Within optB86b-vdW, a 5-layer stack of BN in Ab Bc Cb Ba Ab stacking (stacking listed bottom to top, anions in uppercase) (remark: not checked against measurements) is found to have a lattice constant (fixed at the monolayer value) of 2.510 Å, an Eb per interface of 25.43 meV/Å^2, a ΔV (top vacuum − bottom vacuum) of 291.0 mV and a vertical 2D polarization (up is positive) of 2.577 pC/m.
Within optB86b-vdW, a 4-layer stack of MoS2 in AbA BaB AbA BaB stacking (sites lettered from the bottom, anions in capitals) (remark: not checked against measurements) is found to have a lattice constant (fixed at the monolayer value) of 3.161 Å, an Eb per interface of 25.33 meV/Å^2, a ΔV (top vacuum − bottom vacuum) of 0.0 mV and a vertical 2D polarization (up is positive) of 0.000 pC/m.
a 4-layer WS2 film with an AbA/BcB/AbA/BaB stacking sequence (stacking listed bottom to top, anions in uppercase) was studied in optB86b-vdW (remark: not checked against measurements), where its lattice constant (fixed at the monolayer value) equals 3.168 Å, its Eb per interface equals 25.16 meV/Å^2, its ΔV (top vacuum − bottom vacuum) equals 0.2 mV and its vertical 2D polarization (up is positive) equals 0.002 pC/m.